Calculated properties

| Crystal | System | Theory | Remark | log10 of the forward prefactor in s⁻¹ at 400 °C, with the adsorbed state as the initial state | log10 of the rate constant from the adsorbed state in s⁻¹ at 400 °C |
|---|---|---|---|---|---|
| W (110), bare | reaction MoO2Cl2 → MoO2Cl* + Cl* at a full inhibitor layer of butanethiol (bound by BuSH → C4H9* + S* + ½ H2; 2.7 per nm²), 1.48 nm² cell, gas at 10 Pa | transition-state theory on r2SCAN+rVV10 | not checked against measurements; from a constrained structure, not a true saddle; the adsorbed precursor is ionized, so this holds only at about one per cell; the inhibitors move aside, over an unknown barrier; the top may be a constrained point on the way into the layer; with estimated vibrations | 12.0 | 6.0 |